Computed values

Gd9Bi5O5 (space group P4/n) was studied in DFT-r2SCAN, where its log moment slope with log volume equals 0.01 and its hydrostatic bulk modulus equals 74.9 GPa.